Calculated properties

Crystal; Case; Method; Remark; ⁶⁷Zn quadrupolar coupling constant C_Q [MHz]; Asymmetry ηQ of the quadrupole coupling tensor
amorphous InGaZnO4 of low density (4.75 g/cm³); "Zn atom (bonded to 4 O; 3.61 Å from the defect) at an O vacancy (charge +2; the missing O was bonded to 3 In and 1 Ga; nearest metals In at 2.4 Å, In at 2.6 Å, Ga at 2.7 Å, In at 3.0 Å and Zn at 3.6 Å)"; r²SCAN; "such values missed their lab check; a learned potential made the glass; the structure isn't a minimum in HSE06; includes a lasting rearrangement of the glass; the sign means little, as η is near 1"; 33.9; 0.91